Simulation summary

monoclinic ZrO$_{2}$ (P21/c), 12.5% Ce on cation sites, with adjacent dopant planes stacked along the polar phase's c axis, Zr$_{28}$Ce$_{4}$O$_{64}$ periodic cell, no epitaxial constraint, relaxed lattice; DFT (LDA); mean static permittivity (at fixed strain) 21.1; lowest principal static permittivity (at fixed strain) 17.7; middle principal static permittivity (at fixed strain) 21.9; highest principal static permittivity (at fixed strain) 23.8
barium palladium arsenide (BaPd$_{2}$As$_{2}$) (space group No. 123), r2SCAN-relaxed structure; HSE06 + Boltzmann transport with a constant mean free path (remark: the same calculation in r2SCAN missed its lab check); ordinary weak-field Hall coefficient at 295 K (negative if electron-like) (field along a) 3.11 ×10⁻¹⁰ m³/C; ordinary weak-field Hall coefficient at 295 K (negative if electron-like) (field along c) -0.382 ×10⁻¹⁰ m³/C; ordinary weak-field Hall coefficient at 295 K (negative if electron-like) (averaged over directions) 1.95 ×10⁻¹⁰ m³/C